DFT results

monoclinic diarsenic tritelluride, substitutional tin on the arsenic site (Sn_As), Wyckoff position 4i, 6-fold coordinated by Te, average bond length 2.87 Å; DD-RSH-CAM; minimum Sn–Te interatomic distance in charge state +1: 2.87 Å; displacement of Sn from the lattice site in charge state +1: 0.13 Å; minimum Sn–Te interatomic distance in charge state 0: 2.93 Å; displacement of Sn from the lattice site in charge state 0: 0.01 Å; minimum Sn–Te interatomic distance in charge state -1: 2.98 Å; displacement of Sn from the lattice site in charge state -1: 0.10 Å
zinc-blende cadmium(II) telluride, substitutional tin on the tellurium site (Sn_Te); DD-RSH-CAM; minimum Sn–Te interatomic distance in charge state +4: 2.96 Å; displacement of Sn from the lattice site in charge state +4: 2.34 Å; minimum Sn–Cd interatomic distance in charge state +2: 2.83 Å; displacement of Sn from the lattice site in charge state +2: 1.80 Å; minimum Sn–Cd interatomic distance in charge state 0: 2.76 Å; displacement of Sn from the lattice site in charge state 0: 0.07 Å